When orthorhombic Co₄PdNi [Amm2, #38] is calculated with PET-OMat-S (machine-learned potential), the lowest Γ-point phonon frequency excluding acoustic modes (imaginary reported as negative) is 93.51 cm^-1.
We ran LDA on a film with its surfaces parallel to the (100) planes of SrZn₂As₂ (slab thickness of about 8 Å, surface indexed in the ordered cell) and found that its ionization potential (IP) is 3.66 eV.
When bismuth incorporated on the molybdenum sublattice (3-fold site) in trigonal HfMoCN [P31m, #157] (site fraction 1/9) is calculated with r²SCAN, the electronic DOS in a window of about ±0.4 eV centered on the Fermi energy is 0.301 states/eV per atom.
We ran PBEsol on orthorhombic LaZrCo₁₀ [Pmmm, #47] and found that its electronic DOS in a window of about ±0.4 eV centered on the Fermi energy is 1.419 states/eV per atom, its spin polarization around the Fermi energy is -61.80 % and its maximum spin magnetic moment on a single atom is 1.478 μB.
We ran PBEsol on cadmium incorporated on the boron sublattice in tetragonal Mg₃BN₃ [P4/mmm, #123] (site fraction 1/4) and found that its substitution energy is 4.33 eV.
When the (010) facet of orthorhombic Cd₃S₂Te [Imm2, #44] (6.4-Å-thick slab) is calculated with PBEsol, the CBM depth below vacuum is 4.04 eV.
We ran HISS on monoclinic Cu₂Ge₃O₈ [C2/m, #12] (remark: not the ground state) and found that its net magnetization is 0.15 μB per atom.
When ruthenium incorporated on the cobalt sublattice in L21 Co₂FeAl (25% Ru-doped) is calculated with SCAN+rVV10, the electronic DOS in a window of about ±0.4 eV centered on the Fermi energy is 0.480 states/eV per atom, the spin polarization around the Fermi energy is -0.16 %, the total spin magnetic moment of the cell is 9.171 μB and the maximum spin magnetic moment on a single atom is 2.932 μB.
When the (110) facet of monoclinic Ni₂Ge₃O₈ [C2/m, #12] (9.8-Å-thick slab) is calculated with PBEsol, the net magnetization is 0.31 μB per atom.
We ran r²SCAN on a neutral tin-site vacancy (site 1 of 3) in monoclinic ordered Sn₀.₅Ge₀.₅Te [C2, #5] (supercell size: 36 atoms, reference: pure elements) (remark: doubtful) and found that its formation energy is 0.58 eV.
When a (100) film of HfMn2P2 (about 8 Å thick (on the ordered crystal's own axes)) is calculated with r²SCAN, the net magnetization is 0.68 μB per atom.
We ran HSE06 on Rb3NaW2O8 [P-3m1] and found that its calculated largest energy gap near the Fermi level is 6.495 eV and its calculated E_LUMO − E_HOMO is 6.495 eV.
When gallium incorporated on the molybdenum sublattice in 2H-MoS₂ [P6₃/mmc, #194] (site fraction 1/8) is calculated with rVV10, the substitution energy is 4.49 eV.
When Co substituting for Al in AgAlO2 [Pna21] (1 in 8) is calculated with PBEsol, the calculated E_LUMO − E_HOMO is 0.000 eV.
We ran r²SCAN on the (100) surface of SrCaSb [I4/mmm] (12.1 Å film) (remark: doubtful: a missing or small moment may come from starting with too little spin, or none) and found that its calculated band gap is 0.00 eV.
We ran r²SCAN on monoclinic Hf₃Ni₂Si₃Ge [Cm, #8] and found that its E_form is -0.74 eV/atom.
When Sc2Ir6B [Fm-3m] is calculated with LDA (remark: doubtful: it includes the strain energy of another functional's geometry), the E_form is -0.76 eV/atom.
When lithium incorporated on the aluminum sublattice in B2 RhAl (site fraction 1/16) is calculated with r²SCAN+rVV10, the electronic DOS in a window of about ±0.4 eV centered on the Fermi energy is 0.176 states/eV per atom.
When hafnium incorporated on the magnesium sublattice in ilmenite-type MgTiO₃ (site fraction 1/8) is calculated with PET-OMat-S+D3(BJ) (machine-learned potential), the substitution energy is -0.38 eV.
When the (100) facet of β-RbCrCl₃ (12.0-Å-thick slab) is calculated with HSE06 (remark: not the ground state), the CBM depth below vacuum is 2.02 eV.
When the (100) surface of CaAg2SnS4 [I-42m] (6.1 Å film) is calculated with r²SCAN, the CBM depth below vacuum is 3.59 eV.
When the (0001) facet of hexagonal YH₃O₃ (8.7-Å-thick slab) is calculated with N12-SX, the calculated band gap is 5.27 eV.
When a neutral tantalum-site vacancy in trigonal Hf₂TaS₂Se₄ [P3m1, #156] (simulation box of 36 atoms) is calculated with HSE06+D3(BJ), the electronic DOS in a window of about ±0.4 eV centered on the Fermi energy is 0.128 states/eV per atom.
When the (100) facet of tetragonal SrCoRuGe₂ [I-4m2, #119] (6.2-Å-thick slab) is calculated with PET-OMat-S (machine-learned potential), the E_surf is 1.33 J m⁻².